First-principles data

| Compound | Space group | Case | Method | Remark | Substitution energy [eV] |
|---|---|---|---|---|---|
| orthorhombic Cu4AuLa2Si3 | C222, no. 21 | Sb at the Si position (Sb_Si) (4-fold site), substituted fraction x = 1/9 | WC | doubtful: it includes the strain energy of another functional's geometry | -0.20 |
| chalcopyrite ZnSnAs2 | I-42d | Co substituting for Sn, 1 in 10 | MACE-MPA-0 (machine-learned potential) | - | 1.24 |